[r²SCAN] PbBi2S4 (Pnma): theoretical least direct gap = 1.48 eV
[r2SCAN+D4] LiBiTe2 (P4mm): formation energy = -0.54 eV per atom
[HSE06] KMg(CO3)F (P-6): theoretical band gap = 7.01 eV
[HSE06] LiYbCl3 (Cmcm, no. 63): theoretical least direct gap = 3.54 eV